Calculated properties

Task: estimate the r²SCAN+rVV10 result for a neutral C atom on As's site in clean AlAs(001)-c(4×4)β surface (1.28 nm² surface cell) (remark: a carrier lies partly on the slab's underside).
Answer: average distance from the carbon atom in the uppermost atomic layer to the host atoms bonded to it 1.96 angstrom, mean length of the C atom's bonds to the host (in the second atomic layer (a fourfold site next to two anions)) 2.02 Å, mean length of the C atom's bonds to the host (in the second atomic layer (a threefold site next to one anion)) 1.96 Å, fourth-layer mean C–host bond length 1.98 angstrom, average C–host bond length for C in the sixth atomic layer 2.01 angstrom and mean length of the C atom's bonds to the host (in the eighth atomic layer) 2.01 Å